transition-state theory on r2SCAN+rVV10 gives the reaction OctPO3H2 → C8H18O3P* + H* (by O-H scission; OctPO3H2 = octylphosphonic acid) on amorphous HfO$_2$ surface bearing 6.7 OH groups per nm² (2.39 nm² supercell, gas pressure 10 Pa) (remark: this method missed its lab check on sticking probabilities; a lower path may exist; one patch of a glass that a learned potential made; with estimated vibrations) a log10(A / s⁻¹) for the reaction from the adsorbed state at 250 °C of 12.8 and a log10 of the forward rate constant from the adsorbed state (s⁻¹) at 250 °C of 13.0.
transition-state theory on r2SCAN+rVV10 predicts that the reaction Ru(cymene)(chd) → Ru(cymene)* + chd* (Ru(cymene)(chd) = (1,3-cyclohexadiene)(p-cymene)ruthenium) at a full inhibitor layer of aniline (bound by aniline → C6H6N* + ½ H2; 4.5 per nm²), less one molecule per cell, on TiN (100), bare (1.78 nm² supercell, gas pressure 10 Pa) (remark: not checked against measurements; a structure isn't fully relaxed; from a constrained structure, not a true saddle; its electronic state is in doubt; the inhibitors move aside, over an unknown barrier; with estimated vibrations) has a log10(A / s⁻¹) for the reaction from the adsorbed state at 250 °C of 12.6 and a log10 of the forward rate constant from the adsorbed state (s⁻¹) at 250 °C of -41.3.
transition-state theory on r2SCAN+rVV10 gives the reaction Ru(tmm)(CO)3 → Ru(tmm)(CO)2* + CO (Ru(tmm)(CO)3 = tricarbonyl(trimethylenemethane)ruthenium) on model native oxide of Mo: a-MoO$_3$, 4.1 OH nm⁻² (1.46 nm² supercell, gas pressure 10 Pa) (remark: this method missed its lab check on sticking probabilities; an approximate top, which may be no true saddle; its electronic state is in doubt; one patch of a glass that a learned potential made) a log10(A / s⁻¹) for the reaction from the adsorbed state at 250 °C of 13.8 and a log10 of the forward rate constant from the adsorbed state (s⁻¹) at 250 °C of -1.1.
transition-state theory on r2SCAN+rVV10 gives the reaction MoOCl4 → MoOCl3* + Cl* on Ge(100)-2×1:H, with a single H on every dimer atom (1.28 nm² supercell, gas pressure 10 Pa) (remark: this method missed its lab check on sticking probabilities; an electron probably moves on adsorption; the saddle may be that of another motion; with estimated vibrations) a log10(A / s⁻¹) for the reaction from the adsorbed state at 250 °C of 12.4 and a log10 of the forward rate constant from the adsorbed state (s⁻¹) at 250 °C of 3.4.
transition-state theory on r2SCAN+rVV10 predicts that the reaction Ru(tmm)(CO)3 → Ru(CO)3* + tmm* (Ru(tmm)(CO)3 = tricarbonyl(trimethylenemethane)ruthenium) at a full inhibitor layer of p-toluidine (bound by toluidine → C7H8N* + ½ H2; 4.0 per nm²), less one molecule per cell, on Cu (111), bare (1.48 nm² supercell, gas pressure 10 Pa) (remark: not checked against measurements; from a constrained structure, not a true saddle; the inhibitors move aside, over an unknown barrier; the top may be a constrained point on the way into the layer; with estimated vibrations) has a log10(A / s⁻¹) for the reaction from the adsorbed state at 250 °C of 13.3 and a log10 of the forward rate constant from the adsorbed state (s⁻¹) at 250 °C of 7.3.
transition-state theory on r2SCAN+rVV10 gives the reaction O-[C3H9Si]* + HfCl4 → O-HfCl3* + [C3H9Si]Cl at a full inhibitor layer of (dimethylamino)trimethylsilane (bound by SiMe3(NMe2) → SiC3H9* + C2H6N*; 0.7 per nm²) on dried a-SiO$_2$ with strained, exposed Si sites and 1.4 free OH/nm² (1.45 nm² supercell, gas pressure 10 Pa) (remark: not checked against measurements; one patch of a glass that a learned potential made; the slab has a lower form; with estimated vibrations) a log10(A / s⁻¹) for the reaction from the adsorbed state at 250 °C of 13.1 and a log10 of the forward rate constant from the adsorbed state (s⁻¹) at 250 °C of -8.4.
transition-state theory on r2SCAN+rVV10 gives the reaction [C6H5N]H* + Ru(EtCp)2 → [C6H5N]Ru(EtCp)* + EtCpH (Ru(EtCp)2 = bis(ethylcyclopentadienyl)ruthenium) at a full inhibitor layer of aniline (bound by aniline → C6H6N* + ½ H2; 2.7 per nm²) on W (110), bare (1.48 nm² supercell, gas pressure 10 Pa) (remark: not checked against measurements; an upper limit; with estimated vibrations) a log10(A / s⁻¹) for the reaction from the adsorbed state at 250 °C of 12.6 and a log10 of the forward rate constant from the adsorbed state (s⁻¹) at 250 °C of -18.6.
transition-state theory on r2SCAN+rVV10 gives the reaction Mo(CO)3(cht·H)* + H2 → MoH(CO)3* + cht·H2 on amorphous TiO₂ with an OH density of 4.1 nm⁻² and an adsorbed O-Mo(CO)₃(cht·H)* left by O-H* + Mo(cht)(CO)₃ (supercell area 1.46 nm², p_gas = 10 Pa) (remark: not checked against measurements; one patch of a glass that a learned potential made; with estimated vibrations) a log10(A / s⁻¹) for the reaction from the adsorbed state at 250 °C of 11.8 and a log10 of the forward rate constant from the adsorbed state (s⁻¹) at 250 °C of 1.1.
transition-state theory on r2SCAN+rVV10 predicts that the reaction O-H* + Hf(NMe2)4 → O-Hf(NMe2)3* + HNMe2 (Hf(NMe2)4 = tetrakis(dimethylamido)hafnium) at a full inhibitor layer of butanethiol (bound by BuSH + OH* → C4H9S* + H2O; 5.8 per nm²), less one molecule per cell, on hydroxylated hexagonal La$_2$O$_3$(0001) (10.0 OH/nm²) (1.20 nm² supercell, gas pressure 10 Pa) (remark: not checked against measurements; from a constrained structure, not a true saddle; the slab has a lower form; the surface has many forms, and lower ones may exist; with estimated vibrations) has a log10(A / s⁻¹) for the reaction from the adsorbed state at 250 °C of 7.2 and a log10 of the forward rate constant from the adsorbed state (s⁻¹) at 250 °C of -39.7.
transition-state theory on r2SCAN+rVV10 gives the reaction AlH3(NMe3) → AlH2(NMe3)* + H* (AlH3(NMe3) = trihydrido(trimethylamine)aluminium) at a full inhibitor layer of butanethiol (bound by BuSH → C4H9S* + ½ H2; 5.7 per nm²), less one molecule per cell, on bare Ru(0001) (1.57 nm² cell, gas at 10 Pa) (remark: not checked against measurements; from a constrained structure, not a true saddle; other bonds change too; the top may be a constrained point on the way into the layer; with estimated vibrations) a log10(A / s⁻¹) for the reaction from the adsorbed state at 250 °C of 12.1 and a log10 of the forward rate constant from the adsorbed state (s⁻¹) at 250 °C of 6.9.
transition-state theory on r2SCAN+rVV10 gives the reaction [C9H21NO3Si]H* + HfCl4 → [C9H21NO3Si]HfCl3* + HCl at a full inhibitor layer of (3-aminopropyl)triethoxysilane (bound by APTES → SiC9H22NO3* + H*; 1.7 per nm²) on amorphous Si3N4 with 4.3 NH2 and 4.3 NH per nm² (1.16 nm² cell, gas at 10 Pa) (remark: not checked against measurements; from a constrained structure, not a true saddle; its edge-sharing tetrahedra may be unusually reactive; one patch of a glass that a learned potential made; the products lie above the transition state; the reference layer relaxed to a lower form; the slab has a lower form; with estimated vibrations) a log10(A / s⁻¹) for the reaction from the adsorbed state at 250 °C of 13.1 and a log10 of the forward rate constant from the adsorbed state (s⁻¹) at 250 °C of -3.2.
transition-state theory on r2SCAN+rVV10 predicts that the reaction Mo(CO)6 → Mo(CO)5* + CO at a full inhibitor layer of trimethoxy(phenyl)silane (bound by SiPh(OMe)3 + H* → SiC8H11O2* + CH4O; 1.8 per nm²) on amorphous Al$_2$O$_3$ surface bearing 7.2 OH groups per nm² (1.11 nm² supercell, gas pressure 10 Pa) (remark: not checked against measurements; one patch of a glass that a learned potential made; the slab has a lower form; with estimated vibrations) has a log10(A / s⁻¹) for the reaction from the adsorbed state at 250 °C of 12.9 and a log10 of the forward rate constant from the adsorbed state (s⁻¹) at 250 °C of -4.5.